First-principles data

[r2SCAN meta-GGA] monoclinic Rb2PdCdHgCl8 (No. 8): mean distance from Hg to its 2 nearest neighbours = 2.366 Å, mean distance from Cd to its 2 nearest neighbours = 2.428 Å